Computed values

DD-RSH-CAM run on Bi3SbTe6 (R-3m), point defect Zn(i), ordered alloy finished: distance from the Zn atom to its nearest neighbour, Te (charge +2) = 2.61 Å, distance from the Zn atom to its nearest neighbour, Sb (charge 0) = 2.66 Å